Computed values

Q: What does DFT-r2SCAN give for Cu3AgSn5 (space group I-4m2)?
A: The density is 7.819 g/cm³, the mean distance to the nearest neighbour is 2.703 Å, the lattice constant a is 4.477 Å, the lattice constant c is 18.90 Å and the mean distance from the Sn site to its first shell of neighbours is 2.897 Å.

Task: estimate the DFT-r2SCAN result for the Sc-Ag-Mg-In compound Sc4AgMg2In (space group R-3m).
Answer: density 4.280 g/cm³, mean distance to the nearest neighbour 3.003 Å, lattice constant a 4.987 Å, lattice constant c 24.38 Å and mean distance from the Mg site to its 14 nearest neighbours 3.255 Å

Task: estimate the DFT-PBEsol result for the Ag-Co-Al compound AgCo5Al6 (space group Cmmm).
Answer: density 6.490 g/cm³, mean distance to the nearest neighbour 2.443 Å, lattice constant a 4.060 Å, lattice constant b 12.20 Å, lattice constant c 5.833 Å and mean distance from the Ag site to its 8 nearest neighbours 2.583 Å

Q: What does DFT-r2SCAN give for Cd4SSe2Te (space group R3m)?
A: The density is 6.772 g/cm³, the mean distance to the nearest neighbour is 2.835 Å, the lattice constant a is 4.039 Å and the lattice constant c is 39.95 Å.